First-principles data

With HSE06, we obtain for the (10-10) surface of Sc4IrCu2Al in R-3m (6.6 Å film) a calculated bandgap of 0.00 eV.
Calculations on a (101) slab of TaIr (roughly 11 Å in thickness, a {210} face of the cubic parent, outermost iridium substituted with cobalt) with HSE06 yield a calculated bandgap of 0.00 eV.
Calculations on a (100)-oriented Cd₅HgTe₆ surface in C2, no. 5 (20.7-Å-thick slab) with WC yield a calculated bandgap of 0.85 eV.
Calculations on a (112̄0)-oriented InAlO₃ surface in R3c, no. 161 (7.7-Å-thick slab) with r2SCAN+D3(BJ)-ATM yield a calculated bandgap of 2.45 eV.